Computed values

Task: estimate the mTASK result for an ultrathin sheet of InSe3 (P1, triclinic) (layer number N = 1) (remark: doubtful).
Answer: EA 3.34 eV

Q: What does PBEsol give for the (001) surface of NbWB (Cmcm) (4.7 Å film)?
A: The E_surf is 3.93 J m⁻².